Relaxed structures from a DFT study of interstitial Ti in B4C (Cm)

They can include metastable forms and reference structures, such as a clean host or a free molecule. Learned potentials proposed many of the starting structures, and made any amorphous part.

A periodic cell (B252C63Ti, charge -2), relaxed in r2SCAN:
316
Lattice="1.4589 0 13.2618 -10.6971 -8.391 -4.4211 10.6971 -8.391 4.4211" pbc="T T T"
B -8.32 -7.512 -3.061
B -8.331 -9.321 -3.049
B -5.376 -9.774 -2.152
B -5.377 -7.02 -2.142
B -4.504 -11.199 -1.634
B -8.887 -8.417 -1.615
B -4.495 -5.596 -1.627
B -6.304 -11.195 -1.519
B -6.298 -5.597 -1.51
C -5.249 -8.4 -1.324
B -2.197 -5.593 -0.851
B -2.211 -11.187 -0.846
B -6.589 -8.39 -0.843
C -3.552 -11.197 -0.347
C -7.924 -8.385 -0.333
C -3.537 -5.596 -0.342
C -2.633 -13.993 -0.026
B 0.003 -11.197 0.001
B -4.375 -8.397 -0.004
C -2.649 -8.414 -0.039
C -2.652 -2.794 -0.027
B 0.002 -0.014 0.019
B 0.936 -7.057 0.402
B 0.874 -15.36 0.539
B -3.493 -12.556 0.516
B 0.876 -12.631 0.53
B -3.505 -9.837 0.519
B 0.867 -9.759 0.525
B -7.86 -9.739 0.531
B -7.874 -7.026 0.531
B -3.489 -6.964 0.519
B -3.507 -4.233 0.524
B 0.872 -4.167 0.481
B 0.866 -1.456 0.55
B 2.425 -6.518 1.248
B -1.99 -14.895 1.344
B -1.986 -13.095 1.339
B -1.993 -9.313 1.338
B -1.974 -7.529 1.307
B -0.536 -6.571 1.263
B -6.358 -6.489 1.343
B -0.582 -4.725 1.315
B 2.392 -4.7 1.261
B -1.994 -3.703 1.332
B -2 -1.903 1.35
B -0.57 -15.888 1.445
B -0.568 -12.104 1.431
B 2.379 -12.08 1.352
B -6.35 -10.264 1.357
B -0.576 -10.29 1.43
B 2.363 -10.272 1.357
B -4.938 -9.295 1.43
B -4.933 -7.48 1.427
B -0.578 -0.924 1.451
B 1.035 -7.094 2.115
B 0.938 -4.192 2.197
B 0.943 -15.376 2.287
B -3.421 -12.568 2.264
B 0.944 -12.609 2.278
B 5.318 -12.566 2.277
B -3.425 -9.819 2.267
B 5.318 -9.814 2.265
B -7.775 -9.725 2.281
B 0.897 -9.733 2.304
B -7.791 -7.003 2.279
B -3.406 -6.975 2.266
B 5.331 -6.971 2.26
B -3.429 -4.223 2.271
B 5.318 -4.229 2.268
B 0.91 -1.477 2.323
B -0.072 -5.792 2.663
B 1.877 -5.659 2.653
B -2.551 -13.99 2.784
B 1.804 -11.172 2.792
B -2.541 -8.416 2.802
B 6.195 -8.394 2.784
B -2.575 -2.787 2.813
B 0.013 -11.183 2.906
B -4.341 -8.388 2.898
B 4.394 -8.386 2.886
C 1.08 -13.991 3.104
C -3.287 -11.202 3.089
C 5.439 -11.188 3.095
C -7.655 -8.366 3.113
C 0.956 -8.348 3.082
C -3.271 -5.601 3.092
C 5.46 -5.606 3.093
C 0.973 -2.855 3.149
B -0.265 -13.985 3.572
B -4.621 -11.17 3.576
B 4.097 -11.181 3.577
B -9.008 -8.383 3.562
B 8.486 -8.4 3.585
B -4.593 -5.603 3.619
B 4.118 -5.596 3.576
B -0.4 -7.875 3.669
B -0.411 -3.193 3.761
C -1.604 -13.986 4.073
C -5.949 -11.172 4.1
C 2.759 -11.181 4.082
C -1.682 -8.512 4.13
C 7.143 -8.394 4.076
C -0.628 -6.328 4.057
C -5.958 -5.594 4.081
C 2.783 -5.604 4.06
C -1.727 -2.684 4.13
Ti 0.801 -4.799 4.333
B 1.948 -13.984 4.425
C 3.679 -13.983 4.399
B -2.438 -11.224 4.427
C -0.7 -11.209 4.4
B 6.312 -11.189 4.416
B -6.794 -8.379 4.433
C -5.061 -8.385 4.403
B 1.871 -8.368 4.384
C 3.653 -8.383 4.373
B -2.284 -5.619 4.361
B 6.33 -5.598 4.413
C 3.68 -2.782 4.402
B 1.911 -2.76 4.453
B -1.556 -12.639 4.947
B 2.816 -12.542 4.946
B -1.568 -9.814 4.928
B 2.793 -9.804 4.925
B 7.189 -9.755 4.942
B 2.815 -6.972 4.933
B 7.196 -7.035 4.941
B -5.921 -9.815 4.956
B -1.706 -7.182 4.976
B -5.928 -6.949 4.955
B 2.876 -4.22 4.993
B -1.497 -4.054 4.968
B 4.313 -9.286 5.747
B -0.048 -15.863 5.771
B 4.33 -13.08 5.761
B -0.048 -12.099 5.766
B 5.747 -12.097 5.846
B -0.056 -10.3 5.76
B 5.737 -10.278 5.841
B -4.414 -9.288 5.773
B 1.353 -9.29 5.838
B -4.419 -7.475 5.776
B 4.324 -7.487 5.755
B 5.752 -6.503 5.844
B -0.044 -6.411 5.751
B -2.967 -4.678 5.811
B 5.765 -4.687 5.847
B 4.36 -3.681 5.78
B -0.049 -0.874 5.774
B 1.382 -14.888 5.862
B 1.379 -13.077 5.859
B -3.001 -12.12 5.859
B -3.004 -10.309 5.86
B -7.371 -9.294 5.861
B -7.371 -7.482 5.864
B 1.362 -7.458 5.872
B -3.025 -6.457 5.858
B 1.406 -1.817 5.897
B 1.414 -3.608 6.017
B -0.082 -4.573 6.081
B -1.483 -12.621 6.696
B 2.898 -12.557 6.693
B -5.855 -9.811 6.699
B -1.49 -9.785 6.686
B 2.88 -9.804 6.675
B 7.256 -9.767 6.689
B -5.86 -6.968 6.704
B -1.466 -7.017 6.674
B 2.89 -6.959 6.686
B 7.266 -7.019 6.689
B 2.955 -4.181 6.745
B -1.568 -4.122 6.765
B 3.787 -13.977 7.214
B -0.612 -11.2 7.208
B -4.98 -8.388 7.217
B 3.762 -8.387 7.198
B 3.823 -2.772 7.224
B 1.984 -13.979 7.331
B -2.407 -11.201 7.325
B 6.331 -11.193 7.309
B -6.778 -8.395 7.338
B 1.963 -8.387 7.312
B 10.713 -8.411 7.342
B -0.685 -5.561 7.309
B 6.349 -5.595 7.313
B -2.423 -5.593 7.355
B 2.017 -2.754 7.372
C -1.341 -13.982 7.534
C -5.731 -11.193 7.516
C 3.019 -11.178 7.51
C -1.355 -8.403 7.508
C 7.398 -8.387 7.521
C -5.735 -5.59 7.523
C 3.006 -5.581 7.521
C -1.367 -2.721 7.563
B 1.675 -11.186 7.982
B -2.698 -8.371 7.971
B 6.055 -8.399 7.987
B 1.649 -5.591 7.981
C 0.34 -11.202 8.496
C -4.031 -8.391 8.507
C 4.714 -8.394 8.487
C 0.328 -5.607 8.543
B -0.474 -13.989 8.849
C 1.258 -13.986 8.824
B -4.856 -11.191 8.835
C -3.126 -11.195 8.814
B 3.89 -11.188 8.834
C 5.622 -11.187 8.806
C -7.506 -8.405 8.835
B -0.496 -8.406 8.828
C 1.242 -8.4 8.803
C 10.001 -8.372 8.83
C -3.154 -5.603 8.826
B 3.887 -5.592 8.833
C 5.624 -5.59 8.801
C 1.264 -2.779 8.834
B 8.262 -8.361 8.852
B -4.879 -5.6 8.854
B -0.48 -2.775 8.85
B 4.768 -7.03 9.347
B 0.401 -15.423 9.37
B -3.986 -12.632 9.358
B 0.394 -12.554 9.37
B 4.769 -12.624 9.359
B -3.988 -9.754 9.363
B 0.383 -9.839 9.351
B 4.766 -9.754 9.356
B 9.128 -9.775 9.363
B -3.999 -7.034 9.374
B 0.381 -6.975 9.366
B 9.143 -6.94 9.369
B -4.004 -4.165 9.371
B 0.393 -4.223 9.367
B 4.772 -4.154 9.357
B 0.395 -1.349 9.376
B 1.905 -14.887 10.193
B 1.904 -13.087 10.191
B -2.481 -12.099 10.184
B 6.291 -12.087 10.157
B -2.481 -10.3 10.181
B 6.28 -10.279 10.18
B 1.893 -9.304 10.165
B 1.895 -7.506 10.169
B -2.484 -6.498 10.187
B 6.274 -6.489 10.17
B -2.485 -4.695 10.186
B 6.275 -4.7 10.178
B 1.902 -3.687 10.188
B 1.901 -1.887 10.198
B -1.045 -14.902 10.276
B -1.051 -13.084 10.278
B 3.326 -12.097 10.27
B -5.433 -10.289 10.273
B 3.321 -10.282 10.265
B -1.059 -9.316 10.265
B 7.695 -9.265 10.286
B -1.064 -7.501 10.265
B 7.698 -7.456 10.279
B -5.442 -6.512 10.287
B 3.323 -6.51 10.254
B 3.326 -4.681 10.259
B -1.057 -3.696 10.269
B -1.05 -1.88 10.284
B 0.469 -15.413 11.121
B 0.464 -12.568 11.118
B 4.848 -12.612 11.104
B 0.459 -9.828 11.1
B 4.843 -9.768 11.103
B 9.211 -9.779 11.117
B 0.454 -6.989 11.093
B 4.846 -7.021 11.091
B 9.212 -6.951 11.12
B 0.458 -4.214 11.099
B 4.844 -4.172 11.1
B 0.462 -1.371 11.125
B 1.342 -13.99 11.638
B 5.717 -11.193 11.621
B 1.334 -8.413 11.605
B 10.086 -8.37 11.637
B 5.715 -5.598 11.615
B 1.335 -2.794 11.633
B -0.454 -13.992 11.746
B 3.92 -11.191 11.742
B -0.464 -8.408 11.733
B 8.293 -8.372 11.746
B 3.929 -5.595 11.703
B -0.461 -2.796 11.748
C 0.591 -11.195 11.939
C 4.991 -8.389 11.922
C 0.586 -5.604 11.877
B 3.622 -13.99 12.425
B 7.987 -11.217 12.407
B 3.642 -8.424 12.372
B 8.006 -5.593 12.404
B 3.626 -2.799 12.424
C 2.286 -13.998 12.935
C 6.648 -11.202 12.923
C 2.303 -8.443 12.86
C 11.048 -8.385 12.921
C 6.666 -5.598 12.906
C 2.282 -2.793 12.915
C 3.194 -11.195 13.241
B 5.855 -8.397 13.245
C 7.582 -8.396 13.233
B 1.486 -5.607 13.163
C 3.218 -5.61 13.153
B 6.71 -9.839 13.778
B 6.729 -6.961 13.771
B 8.22 -9.296 14.602
B 8.227 -7.498 14.602
B 5.255 -13.08 14.707
B 5.264 -9.298 14.681
B 5.292 -7.486 14.659
B 5.263 -3.714 14.674
C 11.29 -8.392 16.377

A periodic cell (B96C24Ti, charge +1, net moment 1 μB), relaxed in r2SCAN with forces of up to 0.45 eV/Å left:
121
Lattice="-4.8622 0 8.8409 -8.7521 -5.594 -0.0004 8.7521 -5.594 0.0004" pbc="T T T"
B -4.378 -8.376 0.038
C -2.655 -8.391 0.009
C -7.038 -5.593 0.012
B -4.36 -2.812 0.01
B -0.016 -0.002 0.034
B 0.912 -7.06 0.439
B 5.258 -6.972 0.545
B -3.5 -4.243 0.548
B 0.844 -4.171 0.487
B 5.241 -4.239 0.543
B 0.85 -9.753 0.562
B -3.506 -6.947 0.558
B 0.85 -1.441 0.553
B -2 -7.529 1.349
B -0.556 -6.585 1.296
B 2.416 -6.529 1.276
B 2.394 -4.705 1.281
B -2.011 -9.316 1.376
B 3.822 -7.499 1.421
B -6.384 -6.486 1.374
B -6.403 -4.681 1.384
B -0.582 -4.726 1.405
B -4.956 -3.715 1.448
B -1.998 -3.711 1.373
B 3.798 -3.699 1.441
B -1.996 -1.908 1.372
B -0.59 -10.284 1.466
B -4.954 -7.469 1.464
B -0.589 -0.909 1.466
B 1.033 -7.114 2.15
B 0.987 -4.172 2.182
B 0.885 -9.737 2.336
B -3.428 -6.969 2.303
B 5.306 -6.975 2.29
B -3.436 -4.226 2.3
B 5.296 -4.229 2.293
B 0.926 -1.417 2.302
B -0.048 -5.869 2.716
B 1.86 -5.656 2.674
B -2.573 -8.414 2.824
B -6.952 -5.579 2.821
B -2.579 -2.792 2.823
B -4.364 -8.385 2.916
B -8.751 -5.583 2.943
B -4.373 -2.795 2.908
C 0.954 -8.347 3.121
C -3.276 -5.597 3.132
C 5.419 -5.607 3.13
C 1.064 -2.83 3.118
B -4.623 -5.571 3.595
B 4.073 -5.56 3.582
B -0.318 -2.725 3.595
B -0.412 -7.913 3.679
C -1.7 -8.497 4.136
C -0.674 -6.25 4.138
C -5.976 -5.568 4.088
C 2.718 -5.578 4.083
C -1.656 -2.746 4.122
Ti 0.684 -4.698 4.313
C -5.071 -8.362 4.415
B 1.879 -8.367 4.413
C -9.471 -5.591 4.427
B -2.308 -5.614 4.396
C -5.105 -2.778 4.387
B -6.778 -8.325 4.455
B -2.462 -0.013 4.457
B -5.958 -4.202 4.937
B -1.579 -9.795 4.955
B -1.709 -7.18 4.979
B 2.805 -6.965 4.955
B -5.924 -6.9 4.971
B 2.852 -4.187 4.989
B -1.573 -1.411 4.987
B -1.54 -4.038 5.069
B -0.04 -6.442 5.733
B -4.435 -3.685 5.739
B -4.411 -9.284 5.793
B -4.424 -7.47 5.787
B -8.817 -6.479 5.797
B -8.817 -4.688 5.782
B -2.973 -4.66 5.824
B -4.433 -1.887 5.775
B -3.008 -10.287 5.886
B 1.364 -7.468 5.889
B -7.364 -7.417 5.886
B -3.009 -6.483 5.886
B -7.401 -3.691 5.861
B -3.017 -0.902 5.897
B 1.4 -3.585 6.024
B -0.141 -4.489 6.078
B -5.837 -9.795 6.745
B -1.492 -9.762 6.713
B -10.252 -6.997 6.734
B -1.478 -7.009 6.706
B 2.884 -6.956 6.706
B -5.851 -6.938 6.715
B -5.868 -4.2 6.678
B -1.585 -4.121 6.826
B -4.967 -8.377 7.231
B -9.372 -5.583 7.243
B -4.996 -2.789 7.208
B -2.428 -5.595 7.332
B -0.655 -5.567 7.278
B -6.784 -2.797 7.338
B -6.751 -8.346 7.398
B -11.173 -5.583 7.365
C -1.322 -8.379 7.529
C -5.734 -5.566 7.499
C 3.009 -5.583 7.545
C -1.39 -2.732 7.608
B -2.666 -8.444 7.978
B -7.076 -5.569 7.995
B 1.666 -5.612 8.032
B -2.729 -2.755 8.056
C -4.007 -8.43 8.48
C -8.406 -5.597 8.524
C 0.325 -5.611 8.532
C -4.08 -2.795 8.515
B -4.861 -5.61 8.793
C -3.135 -5.606 8.777
C -7.496 -2.805 8.837

A periodic cell (B252C63Ti, charge +1, net moment 1 μB), relaxed in r2SCAN:
316
Lattice="1.4589 0 13.2618 -10.6971 -8.391 -4.4211 10.6971 -8.391 4.4211" pbc="T T T"
B -8.314 -9.299 -3.072
B -8.318 -7.498 -3.069
B -5.373 -9.77 -2.152
B -5.378 -7.018 -2.143
B -4.5 -11.196 -1.633
B -8.876 -8.396 -1.622
B -4.5 -5.595 -1.628
B -6.294 -11.188 -1.526
B -6.3 -5.595 -1.51
C -5.242 -8.399 -1.327
B -6.582 -8.365 -0.856
B -2.211 -5.602 -0.873
B -2.211 -11.193 -0.844
C -3.555 -11.197 -0.345
C -7.919 -8.373 -0.339
C -3.541 -5.599 -0.344
C -2.644 -13.991 -0.028
B 0 -11.194 0
B -4.374 -8.396 -0.006
C -2.649 -8.413 -0.038
C -2.641 -2.801 -0.024
B 0 -0.004 0.009
B 0.925 -7.065 0.405
B 0.872 -15.35 0.532
B -3.498 -12.555 0.518
B 0.873 -12.626 0.53
B -3.507 -9.838 0.517
B 0.864 -9.758 0.527
B -7.853 -9.704 0.538
B -7.874 -7.014 0.528
B -3.495 -6.962 0.518
B -3.501 -4.239 0.523
B 0.869 -4.176 0.458
B 0.871 -1.445 0.529
B 2.426 -6.53 1.247
B -1.995 -14.892 1.342
B -1.991 -13.092 1.338
B -6.352 -10.268 1.347
B -1.997 -9.317 1.337
B -1.985 -7.533 1.308
B -0.541 -6.586 1.266
B -6.362 -6.486 1.343
B 2.411 -4.71 1.26
B -1.993 -3.709 1.343
B -1.996 -1.903 1.345
B -0.572 -15.88 1.439
B -0.572 -12.102 1.43
B 2.377 -12.078 1.352
B -0.579 -10.288 1.431
B 2.361 -10.27 1.36
B -4.937 -9.295 1.428
B -4.939 -7.478 1.429
B -0.571 -4.725 1.366
B -0.575 -0.916 1.439
B 1.041 -7.111 2.127
B 0.995 -4.181 2.158
B 0.944 -15.362 2.281
B -3.425 -12.569 2.267
B 0.941 -12.606 2.277
B 5.317 -12.564 2.279
B -3.432 -9.825 2.266
B 5.315 -9.814 2.273
B -7.773 -9.726 2.29
B 0.894 -9.739 2.304
B -7.797 -7.001 2.277
B -3.411 -6.975 2.268
B 5.318 -6.972 2.265
B -3.427 -4.226 2.276
B 5.317 -4.225 2.269
B 0.939 -1.43 2.281
B -0.042 -5.86 2.69
B 1.871 -5.656 2.651
B -2.553 -13.991 2.786
B 1.803 -11.172 2.794
B -2.553 -8.417 2.791
B 6.191 -8.392 2.791
B -2.572 -2.793 2.796
B 0.01 -11.183 2.907
B -4.347 -8.39 2.897
B 4.391 -8.388 2.892
C 1.078 -13.986 3.102
C -3.292 -11.201 3.092
C 5.444 -11.188 3.101
C -7.664 -8.368 3.112
C 0.958 -8.349 3.097
C -3.267 -5.599 3.106
C 5.434 -5.599 3.103
C 1.064 -2.839 3.105
B -0.266 -13.974 3.574
B -4.621 -11.18 3.589
B 4.098 -11.184 3.575
B -9.009 -8.358 3.592
B 8.482 -8.387 3.576
B -4.611 -5.601 3.586
B 4.088 -5.572 3.559
B -0.325 -2.776 3.578
B -0.405 -7.92 3.664
C -1.606 -13.989 4.075
C -5.96 -11.174 4.093
C 2.759 -11.178 4.08
C -1.689 -8.507 4.118
C 7.142 -8.395 4.078
C -0.669 -6.253 4.121
C -5.962 -5.594 4.074
C 2.735 -5.584 4.064
C -1.66 -2.739 4.106
Ti 0.704 -4.703 4.306
B 1.946 -13.977 4.423
C 3.679 -13.978 4.399
B -2.439 -11.223 4.426
C -0.703 -11.206 4.399
B 6.319 -11.191 4.418
B -6.795 -8.379 4.431
C -5.064 -8.386 4.4
B 1.884 -8.374 4.394
C 3.653 -8.382 4.375
B -2.308 -5.614 4.382
B 6.32 -5.599 4.419
C 3.692 -2.774 4.402
B 1.983 -2.738 4.44
B -1.558 -12.639 4.947
B 2.816 -12.539 4.945
B -1.571 -9.814 4.931
B 2.794 -9.81 4.927
B 7.193 -9.754 4.941
B 2.81 -6.972 4.937
B 7.192 -7.036 4.942
B -5.925 -9.816 4.952
B -1.716 -7.186 4.962
B -5.925 -6.948 4.95
B 2.868 -4.191 4.979
B -1.537 -4.039 5.053
B 4.315 -9.284 5.748
B -0.04 -6.444 5.717
B -0.045 -15.864 5.771
B 4.329 -13.079 5.763
B -0.05 -12.096 5.766
B -0.058 -10.298 5.76
B 5.743 -10.278 5.844
B -4.415 -9.292 5.77
B 1.353 -9.294 5.843
B -4.425 -7.485 5.778
B 4.322 -7.485 5.755
B 5.749 -6.505 5.848
B -2.971 -4.668 5.82
B 4.357 -3.687 5.784
B -0.048 -0.876 5.775
B 1.381 -14.885 5.859
B 1.376 -13.073 5.857
B -3.001 -12.119 5.859
B 5.751 -12.1 5.85
B -3.007 -10.308 5.859
B -7.372 -9.293 5.859
B -7.372 -7.478 5.861
B 1.364 -7.473 5.87
B -3.017 -6.486 5.88
B 5.762 -4.691 5.852
B 1.404 -1.82 5.874
B 1.415 -3.588 6.011
B -0.141 -4.486 6.075
B -1.484 -12.621 6.697
B 2.895 -12.555 6.693
B -5.856 -9.81 6.696
B -1.493 -9.782 6.687
B 2.882 -9.805 6.679
B 7.262 -9.765 6.69
B -5.86 -6.967 6.703
B -1.483 -7.014 6.696
B 2.887 -6.96 6.688
B 7.265 -7.021 6.691
B 2.93 -4.194 6.736
B -1.588 -4.126 6.821
B 3.778 -13.976 7.212
B -0.613 -11.197 7.209
B -4.983 -8.391 7.218
B 3.76 -8.387 7.201
B 3.805 -2.769 7.23
B 1.978 -13.977 7.33
B -2.408 -11.2 7.325
B 6.336 -11.19 7.315
B -6.78 -8.392 7.332
B 1.962 -8.392 7.316
B 10.718 -8.392 7.335
B -0.661 -5.569 7.273
B 6.349 -5.597 7.319
B -2.441 -5.604 7.353
B 2.016 -2.741 7.382
C -1.346 -13.985 7.529
C -5.724 -11.193 7.512
C 3.018 -11.177 7.51
C -1.36 -8.395 7.511
C 7.4 -8.392 7.521
C -5.735 -5.591 7.521
C 3.012 -5.582 7.519
C -1.384 -2.723 7.586
B 1.674 -11.192 7.985
B -2.701 -8.398 7.993
B 6.054 -8.395 7.988
B 1.672 -5.615 8.015
C 0.338 -11.199 8.496
C -4.037 -8.393 8.509
C 4.713 -8.393 8.486
C 0.331 -5.606 8.516
B -0.48 -13.987 8.847
C 1.253 -13.983 8.822
B -4.856 -11.191 8.833
C -3.127 -11.197 8.816
B 3.889 -11.188 8.832
C 5.622 -11.187 8.806
C -7.505 -8.398 8.825
B -0.494 -8.405 8.831
C 1.24 -8.4 8.804
B 8.264 -8.373 8.845
C 10.002 -8.374 8.827
C -3.157 -5.607 8.829
B 3.896 -5.592 8.833
C 5.627 -5.593 8.804
C 1.257 -2.773 8.835
B -4.88 -5.598 8.852
B -0.482 -2.772 8.864
B 4.768 -7.033 9.348
B 0.395 -15.417 9.373
B -3.984 -12.631 9.357
B 0.39 -12.551 9.368
B 4.764 -12.626 9.356
B -3.988 -9.756 9.363
B 0.382 -9.839 9.352
B 4.765 -9.753 9.355
B 9.139 -9.787 9.379
B -4.002 -7.036 9.374
B 0.381 -6.974 9.361
B 9.143 -6.944 9.367
B -4.005 -4.164 9.375
B 0.391 -4.223 9.362
B 4.773 -4.156 9.357
B 0.391 -1.343 9.382
B 1.902 -14.884 10.192
B 1.899 -13.084 10.189
B -2.479 -12.099 10.185
B 6.277 -12.09 10.156
B -2.48 -10.299 10.181
B 6.28 -10.286 10.178
B 1.893 -9.301 10.164
B 1.894 -7.501 10.169
B -2.486 -6.498 10.186
B 6.275 -6.494 10.171
B -2.487 -4.693 10.187
B 6.277 -4.701 10.177
B 1.903 -3.689 10.183
B 1.899 -1.884 10.196
B -1.051 -14.897 10.279
B -1.053 -13.082 10.277
B 3.322 -12.097 10.269
B -5.432 -10.284 10.27
B 3.32 -10.281 10.264
B -1.059 -9.313 10.264
B 7.696 -9.282 10.283
B -1.066 -7.496 10.265
B 7.698 -7.469 10.274
B -5.442 -6.507 10.285
B 3.322 -6.509 10.255
B 3.326 -4.681 10.258
B -1.057 -3.7 10.275
B -1.053 -1.88 10.293
B 0.466 -15.408 11.121
B 0.461 -12.565 11.117
B 4.841 -12.614 11.105
B 0.458 -9.826 11.1
B 4.844 -9.77 11.102
B 9.211 -9.786 11.127
B 0.453 -6.985 11.095
B 4.844 -7.022 11.094
B 9.214 -6.956 11.118
B 0.461 -4.215 11.099
B 4.846 -4.172 11.099
B 0.463 -1.369 11.128
B 1.339 -13.985 11.638
B 5.714 -11.195 11.622
B 1.332 -8.409 11.604
B 10.091 -8.373 11.64
B 5.717 -5.598 11.616
B 1.336 -2.794 11.629
B -0.459 -13.988 11.746
B 3.916 -11.191 11.742
B -0.465 -8.406 11.733
B 8.293 -8.376 11.748
B 3.931 -5.593 11.702
B -0.457 -2.797 11.751
C 0.589 -11.19 11.938
C 4.992 -8.391 11.922
C 0.587 -5.599 11.892
B 3.619 -13.981 12.419
B 3.642 -8.449 12.36
B 8.004 -5.59 12.408
B 3.628 -2.786 12.395
B 7.977 -11.161 12.476
C 2.284 -13.991 12.931
C 6.629 -11.198 12.932
C 2.303 -8.437 12.861
C 11.042 -8.383 12.928
C 6.662 -5.598 12.91
C 2.289 -2.796 12.911
C 3.192 -11.192 13.242
B 5.852 -8.398 13.246
C 7.578 -8.393 13.237
B 1.477 -5.618 13.178
C 3.219 -5.605 13.165
B 6.701 -9.834 13.79
B 6.725 -6.959 13.773
B 8.216 -9.293 14.609
B 8.223 -7.492 14.608
B 5.253 -13.077 14.707
B 5.258 -9.298 14.688
B 5.291 -7.492 14.662
B 5.272 -3.708 14.677
C 11.288 -8.389 16.373

A periodic cell (B96C24Ti, charge +1, net moment 1 μB), relaxed in r2SCAN with forces of up to 0.27 eV/Å left:
121
Lattice="-4.8622 0 8.8409 -8.7521 -5.594 -0.0004 8.7521 -5.594 0.0004" pbc="T T T"
B -0.005 -11.185 0.006
B -4.389 -8.382 0.006
B -0.004 -5.586 0.004
B 0.862 -9.742 0.527
B 0.868 -7.027 0.523
B -3.512 -6.939 0.503
B 5.241 -6.947 0.522
B -3.507 -4.216 0.521
B 0.854 -4.153 0.537
B 5.242 -4.231 0.5
B 0.861 -1.427 0.535
B -2 -9.287 1.321
B -1.999 -7.485 1.319
B -6.383 -6.484 1.339
B 2.373 -6.493 1.34
B -6.38 -4.685 1.34
B 2.372 -4.696 1.337
B -2.001 -3.688 1.343
B -2 -1.888 1.342
B -0.579 -10.272 1.424
B -4.958 -7.471 1.421
B 3.793 -7.475 1.424
B -0.577 -6.502 1.421
B -0.584 -4.682 1.434
B -4.958 -3.694 1.427
B 3.795 -3.7 1.424
B -0.58 -0.899 1.44
B -3.435 -6.962 2.247
B 5.318 -4.211 2.246
B 0.936 -9.759 2.272
B 0.941 -7.017 2.267
B 5.308 -6.957 2.266
B -3.44 -4.211 2.265
B 0.94 -4.167 2.28
B 0.94 -1.425 2.276
B -2.56 -8.384 2.762
B -6.945 -5.589 2.787
B 1.81 -5.592 2.788
B -2.574 -2.782 2.785
B -4.339 -8.383 2.881
B -8.745 -5.582 2.892
B 0.005 -5.61 2.888
B -4.37 -2.786 2.898
C 1.071 -8.386 3.095
C -3.312 -5.597 3.073
C 5.443 -5.573 3.076
C 1.093 -2.784 3.085
B -0.279 -8.393 3.541
B -4.657 -5.558 3.532
B 4.1 -5.614 3.539
B -0.24 -2.929 3.652
C -1.618 -8.39 4.051
C -5.981 -5.571 4.069
C 2.773 -5.603 4.068
C -1.649 -2.801 4.077
B -2.474 -11.149 4.408
B -6.758 -8.386 4.39
C -5.032 -8.38 4.379
B 1.936 -8.385 4.414
C -0.743 -5.67 4.354
B -2.478 -5.624 4.407
C -9.481 -5.533 4.366
C -5.087 -2.788 4.394
B -1.577 -9.726 4.92
B -1.567 -7.049 4.915
B 2.805 -6.951 4.944
B -5.851 -6.933 4.917
B -5.945 -4.223 4.942
B -1.668 -4.2 4.914
B 2.9 -4.241 4.915
B -1.649 -1.391 4.906
B -8.784 -6.323 5.726
B -0.031 -4.84 5.668
B -3.003 -10.241 5.839
B -4.387 -9.274 5.753
B -4.382 -7.502 5.754
B -7.204 -7.385 5.85
B -3.001 -6.535 5.845
B -0.068 -6.544 5.769
B -3.066 -4.736 5.846
B -8.824 -4.624 5.769
B 1.548 -3.778 5.849
B -4.446 -3.698 5.766
Ti -0.252 -2.788 5.817
B -4.444 -1.888 5.764
B -3.056 -0.854 5.847
B 1.37 -7.484 5.85
B -7.383 -3.686 5.852
B -5.787 -9.826 6.691
B -1.511 -9.729 6.693
B -1.507 -7.036 6.69
B 2.878 -6.962 6.695
B -10.338 -6.939 6.735
B -5.781 -6.938 6.693
B -5.875 -4.211 6.694
B -1.596 -4.224 6.716
B -4.949 -8.383 7.213
B -0.627 -5.627 7.205
B -9.386 -5.532 7.222
B -5.001 -2.79 7.213
B -6.725 -8.38 7.328
B -11.191 -5.555 7.332
B -2.436 -5.622 7.329
B -6.794 -2.789 7.327
C -1.36 -8.38 7.526
C -5.726 -5.583 7.521
C 3.024 -5.59 7.523
C -1.411 -2.787 7.536
B -2.698 -8.38 8.008
B -7.072 -5.563 8
B 1.68 -5.609 8.007
B -2.752 -2.803 8.023
C -4.035 -8.387 8.511
C -8.42 -5.572 8.488
C 0.329 -5.593 8.482
C -4.078 -2.79 8.521
C -7.506 -8.38 8.791
B -0.49 -8.381 8.838
C -11.896 -5.573 8.819
C -3.144 -5.599 8.817
C -7.513 -2.788 8.816
